DFT results

Formula & Symmetry & Theory & Result \\
\hline
MgGaSiN3 & Cc & r2SCAN meta-GGA & hydrostatic piezoelectric strain constant 1.0 pC/N; maximum shear piezoelectric coefficient 7.6 pC/N; maximum thickness-shear mode (TSM) coupling k² 7.4 % \\
SiO2 & R32 & r2SCAN meta-GGA & hydrostatic piezoelectric strain constant 0.0 pC/N; maximum shear piezoelectric coefficient 1.8 pC/N; maximum thickness-shear mode (TSM) coupling k² 0.2 % \\
LiMgScWN4 & Pc & r2SCAN meta-GGA & hydrostatic piezoelectric strain constant 13.0 pC/N; maximum shear piezoelectric coefficient 34.1 pC/N; maximum thickness-shear mode (TSM) coupling k² 25.5 % \\
SiC & P6cc & r2SCAN meta-GGA & hydrostatic piezoelectric strain constant 0.0 pC/N; algebraically smallest principal piezoelectric strain constant under a polar-axis field -0.5 pC/N; maximum shear piezoelectric coefficient 1.1 pC/N; maximum thickness-shear mode (TSM) coupling k² 0.3 % \\
MgZn2BeO4 & I-42m & r2SCAN meta-GGA & hydrostatic piezoelectric strain constant 0.0 pC/N; maximum shear piezoelectric coefficient 10.5 pC/N; maximum thickness-shear mode (TSM) coupling k² 8.6 % \\
GaZr2NbO8 & I-42m & r2SCAN meta-GGA & hydrostatic piezoelectric strain constant 0.0 pC/N; maximum shear piezoelectric coefficient 156.1 pC/N; maximum thickness-shear mode (TSM) coupling k² 56.1 % \\
MgZnNBr & Pna21 & r2SCAN meta-GGA & hydrostatic piezoelectric strain constant 11.5 pC/N; algebraically smallest principal piezoelectric strain constant under a polar-axis field -5.2 pC/N; maximum shear piezoelectric coefficient 12.4 pC/N; maximum thickness-shear mode (TSM) coupling k² 3.5 % \\
Ti3NbB3O13 & R3 & r2SCAN meta-GGA & hydrostatic piezoelectric strain constant 6.4 pC/N; algebraically smallest principal piezoelectric strain constant under a polar-axis field 0.5 pC/N; maximum shear piezoelectric coefficient 4.0 pC/N; maximum thickness-shear mode (TSM) coupling k² 0.6 % \\
ScAl2N3 & Cmc21 & r2SCAN meta-GGA & hydrostatic piezoelectric strain constant 5.6 pC/N; algebraically smallest principal piezoelectric strain constant under a polar-axis field -7.5 pC/N; maximum shear piezoelectric coefficient 21.5 pC/N; maximum thickness-shear mode (TSM) coupling k² 21.8 % \\
AlN & Pmn21 & r2SCAN meta-GGA & hydrostatic piezoelectric strain constant 0.5 pC/N; algebraically smallest principal piezoelectric strain constant under a polar-axis field -1.1 pC/N; maximum shear piezoelectric coefficient 3.0 pC/N; maximum thickness-shear mode (TSM) coupling k² 1.5 % \\